Simulation summary

Crystal	Symmetry	System	Functional	Mean surface energy [J/m²]	Mean tensile surface stress averaged over directions [N/m]
Nb₆MnRh intermetallic	Pm-3	(1 1 0) surface plane, terminated by 2 Nb over 2 Nb and MnRh and, on the other side, terminated by 2 Nb over MnRh	r²SCAN	2.73	1.8